Calculated properties

- Si4O5N2 in the amorphous state, one Cl2 molecule, diffusion bottleneck of a single cell, in an Si8N3O5 ring, centered 2.13 Å from the closest atom of the guest-free glass, closest contact d(Cl–O) = 2.57 Å: PBE0-D3(BJ) on r2SCAN+rVV10 geometries (remark: not checked against measurements; a learned potential made the glass; for the intact gas, which may also react with the glass) energy barrier for permeation from the gas phase to the highest saddle point on the most favourable path through the glass 4.18 eV, migration energy E_m (deepest site to the peak of the lowest-barrier path across the glass) 4.13 eV
- a-Si:H with 10 at.% H (H12Si108 model), one HF molecule, within the 7-membered silicon ring at a single cell's bottleneck, centred 1.93 Å from the nearest atom of the undeformed glass, tightest contact 1.87 Å between H and Si: PBE0-D3(BJ) on r2SCAN+rVV10 geometries (remark: not checked against measurements; a learned potential made the glass; for the intact gas, which may also react with the glass) energy barrier for permeation from the gas phase to the highest saddle point on the most favourable path through the glass 2.64 eV, migration energy E_m (deepest site to the peak of the lowest-barrier path across the glass) 2.98 eV
- porous organosilicate glass (SiCOH) with two methyl groups to three Si (modelled as Si27C18O45H54), one CO molecule, at one cell's bottleneck, centred 2.83 Å from the nearest atom of the undisturbed glass, closest contact C to H 2.77 Å: r2SCAN+rVV10 (remark: not checked against measurements; the glass is a bond-switching model; the top is approximate, as no saddle converged) energy barrier for permeation from the gas phase to the highest saddle point on the most favourable path through the glass -0.14 eV, migration energy E_m (deepest site to the peak of the lowest-barrier path across the glass) 0.14 eV, ZPVE contribution to the permeation energy barrier 0.01 eV
- SiO2 in the amorphous state, one NO molecule, at the bottleneck of one simulation cell, within a ring of 8 Si and 8 O, centered 2.04 Å from the nearest atom of the unperturbed glass, shortest contact N···O 2.47 Å: rev-vdW-DF2 on r2SCAN+rVV10 geometries (remark: not checked against measurements; a learned potential made the glass; the search can miss sites where the gas takes an electron or reacts) energy barrier for permeation from the gas phase to the highest saddle point on the most favourable path through the glass 0.77 eV, migration energy E_m (deepest site to the peak of the lowest-barrier path across the glass) 1.10 eV